Calculated properties

transition-state theory on ωB97M-V//r²SCAN+rVV10 (no better than guessing on published processes) run on Si0.5Ge0.5(100)-(2×1), with one H on each dimer atom versus methylated amorphous SiO2 (a model of SiOCH), with 2.8 Si-CH3 and 1.4 OH per nm², initial uptake of tricarbonyl(2,3-dimethylbutadiene)ruthenium with no inhibitor, p_precursor = 10 Pa (remark: r2SCAN+rVV10 missed its lab check on sticking probabilities; first steps on ideal surfaces, not a film's selectivity; one patch of a glass that a learned potential made; the slab may have a lower form; this approach missed its lab check on selectivity; uptake on H-terminated SiGe may be too low; uptake on SiOCH may be too low) finished: log10 of the uptake rate on H-terminated SiGe over that on SiOCH at 150 °C = -3.5